Calculated properties

## OsAl [Pm-3m]
r2SCAN results
remark: not checked against measurements
S_F,open/S_F,total: 36 %
S_h,closed/S_FS (area ratio, closed hole pockets to total Fermi surface): 65 %